[r2SCAN+rVV10] Pd2S2IBr3 (space group Pm, #6): average distance from the S site to its first coordination shell = 2.486 Å
[r2SCAN+D4] Cu2SrO2 (space group I4_1/amd, #141), -0.8% [110] uniaxial strain (remark: without LO-TO splitting): highest-frequency Γ mode without LO–TO splitting = 614 1/cm
[GGA-PBEsol] RuTaP (space group F-43m, #216): volume per atom = 16.2 Å³ per atom
[r²SCAN] Al4AgRhY2 (space group Amm2, #38): electronic density of states near the Fermi level (within about 0.2 eV) = 0.434 states/eV per atom
[GGA-PBEsol] PtCuF6 (space group R-3, #148), -2% [0001] uniaxial strain (remark: without LO-TO splitting): highest-frequency Γ mode without LO–TO splitting = 561 1/cm
[WC] CuInSn (space group P42/mmc) (remark: doubtful: it includes the strain energy of another functional's geometry): energy relative to the F-43m phase = -1.73 meV/atom
[WC] zircon-type ScVO4 (space group I41/amd) (remark: doubtful: it includes the strain energy of another functional's geometry): enthalpy of formation = -2.91 eV per atom
[LAK] TaSnSe2 (space group P-6m2): enthalpy of formation = -0.59 eV per atom
[GGA-PBEsol] TaCuAg2Te4 (space group P-42m, #111), at 3 gigapascals: ε(0) = 10.3
[GGA-PBEsol] CrRh4CuGa2 (space group P4/mmm): c33 = 267.0 GPa, c44 = 128.9 GPa, maximum local spin moment = 2.335 μ_B, ν (Hill average) = 0.341, polycrystalline longitudinal sound velocity = 5.579 km s⁻¹, transverse acoustic velocity v_T in polycrystalline form = 2.743 km s⁻¹
[r²SCAN] PtGe2 (space group Pnnm, #58), +2% equibiaxial strain in (001), other strain components zero: electronic density of states near the Fermi level (within about 0.2 eV) = 0.367 states/eV per atom, strain energy E_s = 15.16 meV/atom, half-trace of the in-plane stress tensor (compression negative) = 6.507 GPa
[PET-MAD-S 1.6 (machine-learned potential)] Al2Ru (space group Fddd, #70), biaxial ε_∥ = -3%, (001) plane: volume per atom = 13.2 Å³ per atom